DFT results

Ca2SiSe2S2 [Cc] / r²SCAN+D3(BJ) / electron effective mass m*: 0.64 m_0
CaCdOS [P6_3mc] / HSE06 hybrid DFT / lowest optical phonon frequency at Γ (imaginary shown as negative): 51.24 cm⁻¹
Li4CdN2 [R-3m] / HSE06 hybrid DFT (remark: doubtful: it includes the strain energy of another functional's geometry) / ΔH_f: -0.25 eV atom⁻¹
BaPtAl2 [R3m] / BEEF-vdW / volume: 25.8 Å³ per atom
ZrVN2 [P-6] / PET-MAD-S 1.6 (machine-learned potential) / volume: 11.2 Å³ per atom
AlBNP [P3m1], P = 5 GPa / r2SCAN meta-GGA / volume: 11.1 Å³ per atom
K2CaMgAs2 [P-4m2] / r2SCAN meta-GGA / electron effective mass m*: 0.20 m_0
In2Sn [P6_3/mmc] / TM / ΔH_f: -0.02 eV atom⁻¹
CsRbAu2Cl2F4 [Cm] / SCAN (remark: doubtful: it includes the strain energy of another functional's geometry) / ΔE_mix vs. C2/m CsAuClF2 and C2/m RbAuClF2: 2.238 meV per atom
PbB2SiO6 [R-3] / DFT (PBEsol) / static dielectric constant: 16.0
Zn5S3SeTe [R3m], biaxially strained by -1.5% in the (10-10) plane / Stillinger-Weber (force field) (remark: without LO-TO splitting) / highest-frequency Γ mode without LO–TO splitting: 459 cm⁻¹
TaTiSi4 [Amm2] / PBEsol+DMFT / calculated band gap E_g: 0.00 eV
Au2AgIn2Sn [P-4m2] / PET-OMat-S (machine-learned potential) / G_Hill: 7.75 GPa / Young's modulus E in the Hill approximation: 22.31 GPa / elastic stiffness coefficient c11: 76.31 GPa / elastic stiffness coefficient c12: 52.16 GPa / elastic stiffness coefficient c13: 54.60 GPa / elastic stiffness coefficient c33: 73.67 GPa
LiTlZrF6 [P312], biaxially strained by -3% in the (0001) plane / PBEsol0 / calculated minimum direct band gap: 7.476 eV
hexagonal close-packed titanium / DFT-LDA / ρλ perpendicular to the c-axis: 11.97 10⁻¹⁶ Ω m² / out-of-plane (c-axis) ρλ product: 9.305 10⁻¹⁶ Ω m²
Ti2PdAg [P4/mmm] / HSE06 hybrid DFT (remark: doubtful) / electronic density of states near the Fermi level (within about 0.2 eV): 0.958 states/eV per atom
CaZn3SeTe3 [R3m], P = 4 GPa / DFT (PBEsol) / mean clamped-ion dielectric constant: 7.477 / orientationally averaged refractive index in the long-wavelength limit: 2.734 / refractive index difference n_e − n_o: -0.165
CsAgTe [P-6m2] / vdW-DF3-opt2 / elastic stiffness coefficient c13: 10.63 GPa / elastic stiffness coefficient c33: 31.69 GPa / elastic stiffness coefficient c44: 11.89 GPa / Hill-averaged Poisson ratio: 0.265 / longitudinal sound speed in the polycrystalline material: 2.860 km s⁻¹ / speed of sound (shear waves, polycrystal): 1.616 km s⁻¹
Sc2MgO4 [R3m] / MACE-MPA-0 (machine-learned potential) / G_Hill: 53.21 GPa / Young's modulus E in the Hill approximation: 140.8 GPa / elastic stiffness coefficient c11: 222.3 GPa / elastic stiffness coefficient c12: 137.9 GPa / elastic stiffness coefficient c13: 76.36 GPa / elastic stiffness coefficient c33: 188.2 GPa
Ta3Al5 [Fmm2] / DFT (PBEsol) / G_Hill: 60.86 GPa / Young's modulus E in the Hill approximation: 159.0 GPa / Hill-averaged Poisson ratio: 0.306 / longitudinal sound speed in the polycrystalline material: 5.051 km s⁻¹ / speed of sound (shear waves, polycrystal): 2.669 km s⁻¹ / elastic Debye temperature θ_D: 349.1 K
Cs2CN2 [C2/m] / SCAN+rVV10 / calculated band gap E_g: 2.93 eV
Sc2ZnTiO6 [R-3] / HSE06 hybrid DFT / elastic Debye temperature θ_D: 605.5 K
SnTiF6 [Fm-3m] / DFT (PBEsol) (remark: without LO-TO splitting) / highest-frequency Γ mode without LO–TO splitting: 608 cm⁻¹
Ga2Al5As2Sb5 [R3m], uniaxially strained by +2.4% along [0001], zero transverse strain / DFT (PBEsol) / calculated minimum direct band gap: 0.185 eV
Sc2TaC2 [C2/c] / OFR2 / electronic density of states near the Fermi level (within about 0.2 eV): 0.380 states/eV per atom
Sr2CaSbBrCl2 [P4/mmm] / PET-OMAD-S (machine-learned potential) / volume: 33.5 Å³ per atom
Cd4SnS5 [I4/mmm], fixed Pb4SnS5 cell / TASK / electronic density of states near the Fermi level (within about 0.2 eV): 0.043 states/eV per atom
ScIn5N6 [P3m1] / HSE06 hybrid DFT / electron effective mass m*: 0.14 m_0
V2Pd [P4/nmm] / r²SCAN-L / ΔH_f: -0.17 eV atom⁻¹
In2Ga2S3Se [P3m1], at 4.5 GPa / HSE06+D3 / volume: 22.3 Å³ per atom
CoGa2Se4 [I-42m], biaxially strained by -1.5% in the (001) plane / HISS / maximum local spin moment: 2.637 μ_B / strain energy: 3.267 meV per atom / average in-plane stress (σ_xx + σ_yy)/2 (tensile > 0): -1.488 GPa
CuSbTe [Pmn21] / DFT (PBEsol) / electronic density of states near the Fermi level (within about 0.2 eV): 0.383 states/eV per atom / G_Hill: 22.43 GPa / Young's modulus E in the Hill approximation: 60.86 GPa / unscreened plasma energy averaged over polarisation directions: 4.326 eV / direction-averaged ρλ: 18.42 10⁻¹⁶ Ω m² / Hill-averaged Poisson ratio: 0.357